Simulation summary

## m-HfO2, calcium-for-hafnium substitution next to a sulfur-for-oxygen substitution, charge -1, spin 1/2, on the O site with 3 Hf at a mean 2.08 Å, about C1 symmetry, nucleus: Hf with 6 O at 2.03 to 2.20 Å and 1 S at 2.47 Å, 2.47 Å from the atom with the most spin
r²SCAN on HSE06 geometries results
remark: this charge is never the stable one; the isotropic part lacks core polarization
isotropic component of the ¹⁷⁷Hf hyperfine tensor: -16.7 MHz
axial part (A∥ − A_iso)/2 of the ¹⁷⁷Hf hyperfine tensor: -0.86 MHz